{"compound": "rutile germanium dioxide", "space_group": "P4₂/mnm", "system": "point defect Clᵢ, in the lowest form on its migration path", "method": "hybrid DFT (HSE06)", "remark": "a rival form or path lies close; not checked against measurements", "lowest principal value of the elastic dipole (positive if it expands the crystal) (charge +1, Fermi level at the valence band top) [eV]": 3.1, "middle principal value of the elastic dipole (positive if it expands the crystal) (charge +1, Fermi level at the valence band top) [eV]": 30.6, "highest principal value of the elastic dipole (positive if it expands the crystal) (charge +1, Fermi level at the valence band top) [eV]": 67.0}
{"compound": "silicon (001) with a three-layer germanium overlayer and a clean (2×1) surface", "system": "reaction SiHCl3(g) → SiHCl2* + Cl* (dissociative adsorption; the two halves go to the two atoms of one dimer) at whichever two nearby dimer atoms give the lowest path (bare Ge and bare Ge), 2.36 nm² cell", "method": "r2SCAN+rVV10", "length of the new Si-Ge bond in the product [Å]": 2.36, "length of the new Cl-Ge bond in the product [Å]": 2.20}
{"compound": "a-In–Ga–Zn–O with cation ratio In:Ga:Zn = 1:1:4", "system": "O atom (bonded to 1 In and 3 Zn; 3.04 Å from the defect) at an O vacancy (charge 0; the missing O was bonded to 4 Zn; nearest metals Zn at 1.7 Å, Zn at 1.9 Å, Zn at 1.9 Å, Zn at 3.0 Å and In at 3.4 Å)", "method": "HSE06 on r2SCAN geometries", "remark": "such values missed their lab check; a learned potential made the glass", "quadrupole coupling C_Q of ¹⁷O [MHz]": 3.64}
{"compound": "amorphous Si3N4 with 4.3 NH2 and 4.3 NH per nm²", "system": "reaction [C5H9O2]* + Ru(EtCp)2 → EtCp* + [C5H9O2]Ru(EtCp) (Ru(EtCp)2 = bis(ethylcyclopentadienyl)ruthenium) at a full inhibitor layer of pivalic acid (bound by tBuCOOH + NH2* → C5H9O2* + NH3; 3.4 per nm²), 1.16 nm² cell, gas at 10 Pa", "method": "transition-state theory on HSE06-D3(BJ)//r2SCAN+rVV10", "remark": "not checked against measurements; from a constrained structure, not a true saddle; its edge-sharing tetrahedra may be unusually reactive; one patch of a glass that a learned potential made; other bonds change too; the slab has a lower form; with estimated vibrations", "Arrhenius activation energy of the reaction from the adsorbed state (250 °C) [eV]": 9.79, "log10 of the rate constant of the reaction from the adsorbed state in s⁻¹ (250 °C)": -81.4, "log10 of the reaction probability per collision (250 °C)": -94.6}